O1-NiO2 (P-3m1), +4.5% shear strain between [11-20] and [0001]
functional: r2SCAN+D3(BJ)
elastic strain energy: 0.641 meV per atom
τ_shear: 0.464 GPa

L10 FeNi (P4/mmm), +1.5% biaxial strain parallel to (110)
functional: SevenNet-l3i5 (machine-learned potential)
elastic strain energy: 2.227 meV per atom
direction-averaged in-plane stress σip (positive for tension): 2.027 GPa

AgCd2GaTe4 (I-42m), +1% biaxial (001) strain at constant perpendicular cell length
functional: r2SCAN meta-GGA
elastic strain energy: 1.854 meV per atom
direction-averaged in-plane stress σip (positive for tension): 0.877 GPa

orthorhombic MgSiN2 (Pna21), +0.75% biaxial strain in the (100) plane
functional: MS-PBEl
elastic strain energy: 1.151 meV per atom
direction-averaged in-plane stress σip (positive for tension): 2.638 GPa

Hg3Te4Zn (Pm), -3.6% uniaxial deformation along [100], cell otherwise fixed
functional: r2SCAN meta-GGA
elastic strain energy: 10.64 meV per atom
tension-positive uniaxial stress: -2.910 GPa

Al2BeSeTe3 (P1), ε_[100] = -3%, uniaxial
functional: PET-MAD-S 1.6 (machine-learned potential)
elastic strain energy: 3.344 meV per atom
tension-positive uniaxial stress: -1.260 GPa

O3W (P4/nmm), under +3% shear between [001] and [110]
functional: vdW-DF3-opt1
elastic strain energy: 2.323 meV per atom
τ_shear: 1.761 GPa

InGa4P3As2 (R3m), +0.5% uniaxial strain along [11-20]
functional: GFN1-xTB (tight binding)
elastic strain energy: 0.159 meV per atom
tension-positive uniaxial stress: 0.435 GPa

HgZn4STe4 (R3m), -0.5% uniaxial strain along [1-100]
functional: PET-MAD-S 1.6 (machine-learned potential)
elastic strain energy: 0.071 meV per atom
tension-positive uniaxial stress: -0.232 GPa

Hg5MgSe4Te2 (P3m1), +1% biaxial strain parallel to (0001)
functional: r2SCAN meta-GGA
elastic strain energy: 1.490 meV per atom
direction-averaged in-plane stress σip (positive for tension): 0.766 GPa

CdGaSbTe (R3m), +2.25% biaxial strain parallel to (0001)
functional: DFT-LDA
elastic strain energy: 8.632 meV per atom
direction-averaged in-plane stress σip (positive for tension): 1.976 GPa

Al3RhS6 (R-3), ε_[0001] = +0.8%, uniaxial
functional: DFT-LDA
elastic strain energy: 0.317 meV per atom
tension-positive uniaxial stress: 0.772 GPa

ClLuO4Sb2 (P4/mmm), +0.8% biaxial strain parallel to (100)
functional: MACE-MPA-0 (machine-learned potential)
elastic strain energy: 0.792 meV per atom
direction-averaged in-plane stress σip (positive for tension): 1.033 GPa

CNi3 (R-3c), +1.2% biaxial strain parallel to (0001)
functional: MACE-MPA-0 (machine-learned potential)
elastic strain energy: 2.613 meV per atom
direction-averaged in-plane stress σip (positive for tension): 3.496 GPa

AsAuKRb (P2_1/m), -1.5% biaxial strain parallel to (010)
functional: r2SCAN meta-GGA
elastic strain energy: 2.021 meV per atom
direction-averaged in-plane stress σip (positive for tension): -0.705 GPa

Ba4SeS2Te (Pmmm), +1% uniaxial strain along [001]
functional: MACE-MPA-0 (machine-learned potential)
elastic strain energy: 0.604 meV per atom
tension-positive uniaxial stress: 0.518 GPa

Cd4S3Se (I4/mmm), ε_[100] = -2%, uniaxial
functional: MACE-MPA-0 (machine-learned potential)
elastic strain energy: 2.407 meV per atom
tension-positive uniaxial stress: -1.809 GPa

RuRhPtAl3 (Amm2), +3% biaxial strain in the (001) plane
functional: PET-OMAD-S (machine-learned potential)
elastic strain energy: 23.02 meV per atom
direction-averaged in-plane stress σip (positive for tension): 8.672 GPa

In2AlN3 (P-3m1), -0.8% biaxial strain in the (0001) plane
functional: CHGNet 0.3.0 (machine-learned potential)
elastic strain energy: 1.279 meV per atom
direction-averaged in-plane stress σip (positive for tension): -2.082 GPa

As5Ga4In2P (Pmm2), -3.6% uniaxial deformation along [001], cell otherwise fixed
functional: r2SCAN meta-GGA
elastic strain energy: 10.79 meV per atom
tension-positive uniaxial stress: -4.035 GPa

GeMgN2 (I-42d), -1.2% biaxial strain parallel to (110)
functional: PET-OMat-S (machine-learned potential)
elastic strain energy: 3.041 meV per atom
direction-averaged in-plane stress σip (positive for tension): -3.335 GPa

GaAl3As2PSb (Pm), +1% biaxial strain in the (001) plane, other dimensions held
functional: PET-OMAD-S (machine-learned potential)
elastic strain energy: 2.237 meV per atom
direction-averaged in-plane stress σip (positive for tension): 1.487 GPa

AsAuO2 (P2_1/m), +0.8% biaxial strain parallel to (001)
functional: r2SCAN meta-GGA
elastic strain energy: 0.310 meV per atom
direction-averaged in-plane stress σip (positive for tension): 0.402 GPa

Mg3S2SeTe3Zn3 (Cm), +2% uniaxial deformation along [010], cell otherwise fixed
functional: GAM
elastic strain energy: 2.205 meV per atom
tension-positive uniaxial stress: 1.348 GPa

ClH2HgN (Pmma), ε_[010] = -0.5%, uniaxial
functional: SCAN+rVV10
elastic strain energy: 0.046 meV per atom
tension-positive uniaxial stress: -0.109 GPa

AlBP2 (Pmn21), +0.75% uniaxial strain along [100]
functional: GGA-PBEsol
elastic strain energy: 0.525 meV per atom
tension-positive uniaxial stress: 1.484 GPa

CsRbK2Au2Sb2 (Pm), -1.5% biaxial strain in the (001) plane
functional: r2SCAN meta-GGA
elastic strain energy: 0.683 meV per atom
direction-averaged in-plane stress σip (positive for tension): -0.196 GPa

Al2Bi3GaH3Rb3 (R3), ε_[1-100] = +2%, uniaxial
functional: GGA-PBEsol
elastic strain energy: 1.499 meV per atom
tension-positive uniaxial stress: 0.872 GPa

HfSe2 (R-3m), +1.5% biaxial strain in the (0001) plane
functional: r2SCAN+D3(BJ)
elastic strain energy: 4.940 meV per atom
direction-averaged in-plane stress σip (positive for tension): 2.064 GPa

Al2CaO4 (P2_1/m), ε_[100] = -2.4%, uniaxial
functional: r2SCAN-L
elastic strain energy: 8.338 meV per atom
tension-positive uniaxial stress: -10.24 GPa

Al3BN4 (P-43m), +1% biaxial strain parallel to (110)
functional: MS0
elastic strain energy: 2.757 meV per atom
direction-averaged in-plane stress σip (positive for tension): 5.328 GPa

GeSe6SiZn2 (R3), +1.5% uniaxial deformation along [0001], cell otherwise fixed
functional: rVV10
elastic strain energy: 0.589 meV per atom
tension-positive uniaxial stress: 0.523 GPa